Crystal  Space group  Theory  Bulk modulus [GPa]
rhombohedral Cl6KRb2Tl  R-3, #148  HISS  15
monoclinic As3Ge2Sn  Cm, #8  MACE-MPA-0+D3(BJ) (machine-learned potential)  40
CsRb3K2Tl2Te4  Pm  PET-OMat-S (machine-learned potential)  10
orthorhombic ordered Ba0.5Sr0.5CaSi  Pmn21, #31  DFT-PBEsol  36